{"compound": "gaseous ZnCl2(NMe3)", "system": "name: dichloro(trimethylamine)zinc", "method": "G0W0@ωB97X-D3(BJ)//ωB97X-D3(BJ)", "remark": "not checked against measurements", "binding energy of occupied level 14 counted down from the HOMO, degenerate levels counted once [eV]": 17.5, "binding energy of occupied level 15 counted down from the HOMO, degenerate levels counted once [eV]": 18.0, "binding energy of occupied level 16 counted down from the HOMO, degenerate levels counted once [eV]": 21.2, "binding energy of occupied level 17 counted down from the HOMO, degenerate levels counted once [eV]": 23.7, "binding energy of occupied level 18 counted down from the HOMO, degenerate levels counted once [eV]": 24.1, "binding energy of occupied level 19 counted down from the HOMO, degenerate levels counted once [eV]": 30.1}
{"compound": "gaseous Zn(OAc)2", "system": "name: bis(acetato)zinc", "method": "G0W0@ωB97X-D3(BJ)//ωB97X-D3(BJ)", "remark": "not checked against measurements", "binding energy of occupied level 14 counted down from the HOMO, degenerate levels counted once [eV]": 18.7, "binding energy of occupied level 15 counted down from the HOMO, degenerate levels counted once [eV]": 18.7, "binding energy of occupied level 16 counted down from the HOMO, degenerate levels counted once [eV]": 24.4, "binding energy of occupied level 17 counted down from the HOMO, degenerate levels counted once [eV]": 30.4, "binding energy of occupied level 18 counted down from the HOMO, degenerate levels counted once [eV]": 33.4}
{"compound": "gaseous AlMe(NMe2)2", "system": "name: bis(dimethylamido)(methyl)aluminium", "method": "G0W0@ωB97X-D3(BJ)//ωB97X-D3(BJ)", "remark": "not checked against measurements", "binding energy of occupied level 14 counted down from the HOMO, degenerate levels counted once [eV]": 22.7, "binding energy of occupied level 15 counted down from the HOMO, degenerate levels counted once [eV]": 27.2}
{"compound": "gaseous Ga(OEt)3", "system": "name: triethoxogallium", "method": "G0W0@ωB97X-D3(BJ)//ωB97X-D3(BJ)", "remark": "not checked against measurements", "binding energy of occupied level 14 counted down from the HOMO, degenerate levels counted once [eV]": 23.8, "binding energy of occupied level 15 counted down from the HOMO, degenerate levels counted once [eV]": 23.9, "binding energy of occupied level 16 counted down from the HOMO, degenerate levels counted once [eV]": 26.4, "binding energy of occupied level 17 counted down from the HOMO, degenerate levels counted once [eV]": 26.6, "binding energy of occupied level 18 counted down from the HOMO, degenerate levels counted once [eV]": 30.5}
{"compound": "gaseous GaMe2(NC4H8)", "system": "name: dimethyl(pyrrolidino)gallium", "method": "G0W0@ωB97X-D3(BJ)//ωB97X-D3(BJ)", "remark": "not checked against measurements", "binding energy of occupied level 14 counted down from the HOMO, degenerate levels counted once [eV]": 18.9, "binding energy of occupied level 15 counted down from the HOMO, degenerate levels counted once [eV]": 21.8, "binding energy of occupied level 16 counted down from the HOMO, degenerate levels counted once [eV]": 22.9, "binding energy of occupied level 17 counted down from the HOMO, degenerate levels counted once [eV]": 23.5, "binding energy of occupied level 18 counted down from the HOMO, degenerate levels counted once [eV]": 25.2, "binding energy of occupied level 19 counted down from the HOMO, degenerate levels counted once [eV]": 27.6}
{"compound": "gaseous ZnMe(CH2SiMe3)", "system": "name: methyl(trimethylsilylmethyl)zinc", "method": "G0W0@ωB97X-D3(BJ)//ωB97X-D3(BJ)", "remark": "not checked against measurements", "binding energy of occupied level 14 counted down from the HOMO, degenerate levels counted once [eV]": 21.9, "binding energy of occupied level 15 counted down from the HOMO, degenerate levels counted once [eV]": 22.9}
{"compound": "gaseous ZnCl2(SMe2)", "system": "name: dichloro(dimethyl sulfide)zinc", "method": "G0W0@ωB97X-D3(BJ)//ωB97X-D3(BJ)", "remark": "not checked against measurements", "binding energy of occupied level 14 counted down from the HOMO, degenerate levels counted once [eV]": 23.7, "binding energy of occupied level 15 counted down from the HOMO, degenerate levels counted once [eV]": 23.9, "binding energy of occupied level 16 counted down from the HOMO, degenerate levels counted once [eV]": 24.1, "binding energy of occupied level 17 counted down from the HOMO, degenerate levels counted once [eV]": 26.5}